## SiGe5 (P-4m2, tetragonal)
PBEsol results
remark: without LO-TO splitting
top optical phonon: 393 cm-1

## MgCdHg2Se4 (I-42m, tetragonal), -1.6% axial strain in the [100] direction
r2SCAN results
remark: without LO-TO splitting
top optical phonon: 276 cm-1

## Ru4C2SSe (P-6m2, hexagonal)
MACE-MPA-0 (machine-learned potential) results
remark: without LO-TO splitting
top optical phonon: 282 cm-1

## ordered Ta1.5Nb0.5Co (Fmm2, orthorhombic)
HSE06 results
remark: without LO-TO splitting
top optical phonon: 326 cm-1

## In2B4As3Bi3 (P3m1, trigonal), using the In2B4As3Sb3 cell parameters
PBEsol results
remark: without LO-TO splitting
top optical phonon: 660 cm-1

## TiSe2 (titanium diselenide) (Pbcn, orthorhombic), -2.4% isotropic strain within the (001) plane
GFN1-xTB (tight binding) results
remark: doubtful: it relaxed to a cell whose proportions differ from the given one's by over 8%; without LO-TO splitting
top optical phonon: 272 cm-1

## antiperovskite Ti3InN, -2% isotropic strain within the (001) plane
r2SCAN results
remark: without LO-TO splitting
top optical phonon: 622 cm-1

## MgTaSb (P4/nmm)
PBEsol results
remark: without LO-TO splitting
top optical phonon: 253 cm-1

## Ga3AlP3Sb (Cm, monoclinic)
r2SCAN results
remark: without LO-TO splitting
top optical phonon: 415 cm-1

## InGa3Te2S2 (P3m1, trigonal)
PET-MAD-S 1.6+D3(BJ) (machine-learned potential) results
remark: without LO-TO splitting
top optical phonon: 311 cm-1

## HfIrCoAl (F-43m)
PBEsol results
remark: without LO-TO splitting
top optical phonon: 284 cm-1

## CaGe (Cmcm, orthorhombic), -1.5% isotropic strain within the (001) plane
HSE06 results
remark: without LO-TO splitting
top optical phonon: 235 cm-1

## ScGaN2 (Cm)
r2SCAN results
remark: without LO-TO splitting
top optical phonon: 706 cm-1

## MgZn3Te4 (Pm)
r2SCAN results
remark: without LO-TO splitting
top optical phonon: 270 cm-1

## CaAlGaPo4 (I222, orthorhombic)
HISS results
remark: without LO-TO splitting
top optical phonon: 303 cm-1

## Au4Si (I-42m, tetragonal), -4.5% axial strain in the [110] direction
PET-OMat-S (machine-learned potential) results
remark: without LO-TO splitting
top optical phonon: 300 cm-1

## KAgF6 (R-3m, rhombohedral), P = 1.5 GPa
PBEsol results
remark: without LO-TO splitting
top optical phonon: 623 cm-1

## Ca5B3O9F (Cm, monoclinic), P = 4 GPa
PBEsol results
remark: without LO-TO splitting
top optical phonon: 1353 cm-1

## CdGa2Se2Te2 (C2), on the lattice of MgGa2Se2Te2
r2SCAN results
remark: without LO-TO splitting
top optical phonon: 237 cm-1

## RbLuTe2 (P63/mmc, hexagonal)
PET-MAD-S 1.6 (machine-learned potential) results
remark: without LO-TO splitting
top optical phonon: 150 cm-1

## Ti2Se (P63/mmc, hexagonal), using the Zr2Se cell parameters
MACE-MPA-0 (machine-learned potential) results
remark: without LO-TO splitting
top optical phonon: 153 cm-1

## α-germanium monosulfide, -1.6% axial strain in the [001] direction
r2SCAN+rVV10 results
remark: without LO-TO splitting
top optical phonon: 335 cm-1

## Sc2InAl2N5 (C2/m, monoclinic)
PET-OMat-S (machine-learned potential) results
remark: without LO-TO splitting
top optical phonon: 700 cm-1

## Ag2ZnPbTe4 (I-42m), at 3 GPa
r2SCAN results
remark: without LO-TO splitting
top optical phonon: 200 cm-1

## CdZnSi2SbP3 (P1)
r2SCAN results
remark: without LO-TO splitting
top optical phonon: 467 cm-1

## TiSi3C4 (R3m, rhombohedral)
PBEsol results
remark: without LO-TO splitting
top optical phonon: 856 cm-1

## Ag2AsS3 (Imm2, orthorhombic)
PBEsol results
remark: without LO-TO splitting
top optical phonon: 356 cm-1

## CsBi2F7 (Cmmm)
r2SCAN results
remark: without LO-TO splitting
top optical phonon: 451 cm-1

## CaAgSiGe2 (I4mm, tetragonal)
PET-OMat-S (machine-learned potential) results
remark: without LO-TO splitting
top optical phonon: 333 cm-1

## orthorhombic-II hafnia
PBEsol results
remark: without LO-TO splitting
top optical phonon: 690 cm-1
experimental value: HfO2 (monoclinic, P21/c): highest zone-centre phonon 774 cm⁻¹ (highest Raman-active mode, Raman spectroscopy)

## CaCu2Al (P63/mmc, hexagonal)
PBEsol results
remark: without LO-TO splitting
top optical phonon: 342 cm-1

## Mg2NiN2 (C2/m, monoclinic), +1.5% isotropic strain within the (001) plane
PBEsol results
remark: without LO-TO splitting
top optical phonon: 716 cm-1